First-principles data

a (0001)-oriented SiGe surface [R-3m] (H-capped slab of thickness 6.5 Å) was studied in SevenNet-l3i5 (machine-learned potential), where its surface energy relative to the bulk and H2 molecules equals 0.246 J/m².
The (0001) face of SnGe (tin germanide) [R-3m] (H-capped slab of thickness 7.1 Å) was studied in PBE+D3(BJ) (remark: doubtful: it includes the strain energy of another functional's geometry), where its surface energy relative to the bulk and H2 molecules equals 0.580 J/m².
a (001)-oriented Ge surface (H-capped slab of thickness 15.6 Å) was studied in PBE+D3(BJ) (remark: doubtful: it includes the strain energy of another functional's geometry), where its surface energy relative to the bulk and H2 molecules equals 0.789 J/m².
Within PET-MAD-S 1.6 (machine-learned potential), the (100) face of SnSi3 (tin silicide) [Fmm2] (H-capped slab of thickness 8.1 Å) is found to have a surface energy relative to the bulk and H2 molecules of 0.277 J/m².
Within revTPSS, the (110) surface of diamond cubic Si [Fd-3m] (5.8 Å film, hydrogen-capped) (remark: doubtful: it includes the strain energy of another functional's geometry) is found to have a surface energy relative to the bulk and H2 molecules of 0.087 J/m².
The (010) surface of Sn3GeSi2 [Imm2] (8.6 Å film, hydrogen-capped) was studied in DFT (PBE), where its surface energy relative to the bulk and H2 molecules equals 0.333 J/m².
Within MACE-MPA-0 (machine-learned potential), a (100)-oriented SiGe5 surface [I-4m2] (H-capped slab of thickness 4.0 Å) is found to have a surface energy relative to the bulk and H2 molecules of 0.227 J/m².
The (110) face of cubic diamond (C) (H-capped slab of thickness 11.4 Å) was studied in RPBE, where its surface energy relative to the bulk and H2 molecules equals -0.731 J/m².
a (110)-oriented 3C-SiC surface (H-capped slab of thickness 9.3 Å) was studied in PET-OMat-S+D3(BJ) (machine-learned potential), where its surface energy relative to the bulk and H2 molecules equals 0.112 J/m².
a (11-20)-oriented Si3GeSn2 surface [P3m1] (H-capped slab of thickness 8.3 Å) was studied in DFT (PBE) (remark: doubtful: it includes the strain energy of another functional's geometry), where its surface energy relative to the bulk and H2 molecules equals 0.201 J/m².
a (100)-oriented Ge3Si surface [C2/m] (H-capped slab of thickness 6.5 Å) was studied in vdW-DF (remark: doubtful: it includes the strain energy of another functional's geometry), where its surface energy relative to the bulk and H2 molecules equals 0.288 J/m².
a (0001)-oriented hexagonal diamond Sn surface [P63/mmc] (H-capped slab of thickness 18.9 Å) was studied in PET-OMAD-S (machine-learned potential), where its surface energy relative to the bulk and H2 molecules equals 0.412 J/m².